Computed values

Calculations on Cu4MnNiGe2S8 (Amm2) with GGA-PBEsol yield a magnetic moment of 0.34 μ_B/atom. With MACE-MPA-0 (machine-learned potential), we obtain for Co2Ag3Al2 (C2/m) a minimum optical phonon frequency ω_min at the Γ point (imaginary modes negative) of 74.80 cm⁻¹. Calculations on Ag4SiGeS6 (P1) (+1% uniaxial strain along [100]) with r²SCAN yield a CBM effective mass of 0.21 m₀. Calculations on Zr5Al3 (I4/mcm) (-0.75% uniaxial strain along [001]) with r²SCAN (remark: doubtful: the average over energy may be far from the value at the Fermi level itself, and can even change the other way) yield a N(E) within ~0.4 eV of EF of 1.027 states/eV per atom. Calculations on Rb2TeO4 (rubidium tellurate) (I4/mmm) with SevenNet-0 (machine-learned potential) yield a c44 of 19.25 GPa, a Voigt-Reuss-Hill Poisson ratio ν_VRH of 0.187, a speed of sound (longitudinal, polycrystalline) of 4.091 km s⁻¹, a polycrystalline transverse sound velocity of 2.539 km s⁻¹ and a θD from elastic constants of 322.9 K. Calculations on MgAl2Se4 (P-42m) (P-42m ordered phase) with HSE yield a lattice parameter a of 5.454 Å, a c-axis length of 5.946 Å, a crystallographic density Dx of 3.700 g/cc and an average nearest-neighbour interatomic distance of 2.431 Å. Calculations on Cu3VSe2Te2 (R3m) with r²SCAN yield a direction-averaged hole mass mh (harmonic mean) of 0.511 m₀ and an energy relative to the ordered Cmm2 structure of 4.369 meV atom⁻¹. With r²SCAN, we obtain for CaCuCl4 (I4/mcm) a magnetic moment of 0.17 μ_B/atom.